Calculated properties

## Y6Al2CO (Fm-3m)
DFT-r2SCAN results
ε″ (interband, 0.5 eV): 0.06
ε″ (interband, 0.75 eV): 0.50
ε″ (interband, 1 eV): 3.1
ε″ (interband, 1.25 eV): 20
ε″ (interband, 1.5 eV): 18
ε″ (interband, 2 eV): 26

## LaPd2Sn (P63/mmc)
DFT-r2SCAN results
ε″ (interband, 3 eV): 11
ε″ (interband, 5 eV): 8.0

## Zn2Ni5V (I4/mmm)
DFT-r2SCAN results
ε″ (interband, 0.5 eV): 37
ε″ (interband, 0.75 eV): 40
ε″ (interband, 1 eV): 56
ε″ (interband, 1.25 eV): 63
ε″ (interband, 1.5 eV): 58
ε″ (interband, 2 eV): 39

## Cu2Pd8Nb (C2/m)
DFT-r2SCAN results
ε″ (interband, 3 eV): 16
ε″ (interband, 5 eV): 5.8

## AuRh2Ti2 (P4/mbm)
DFT-r2SCAN results
ε″ (interband, 0.5 eV): 62
ε″ (interband, 0.75 eV): 55
ε″ (interband, 1 eV): 39
ε″ (interband, 1.25 eV): 30
ε″ (interband, 1.5 eV): 26
ε″ (interband, 2 eV): 25

## HfMoCr4 (F-43m)
DFT-r2SCAN results
ε″ (interband, 0.5 eV): 53
ε″ (interband, 0.75 eV): 34
ε″ (interband, 1 eV): 29
ε″ (interband, 1.25 eV): 35
ε″ (interband, 1.5 eV): 38
ε″ (interband, 2 eV): 48

## Ca3Mg3InGa2 (P-62m)
DFT-r2SCAN results
ε″ (interband, 0.5 eV): 39
ε″ (interband, 0.75 eV): 21
ε″ (interband, 1 eV): 16
ε″ (interband, 1.25 eV): 37
ε″ (interband, 1.5 eV): 39
ε″ (interband, 2 eV): 19

## Cu3Mg2Ca (P6_3/mmc)
DFT-r2SCAN results
ε″ (interband, 3 eV): 6.0
ε″ (interband, 5 eV): 3.3